Simulation summary

According to r²SCAN+rVV10, EtSH adsorbed on α-quartz SiO2(0001) with 9.7 F per nm² (coverage 0.70 per nm², intact) (remark: not checked against measurements) has an E_slab+ads − E_slab − E_ads,free of -0.31 eV.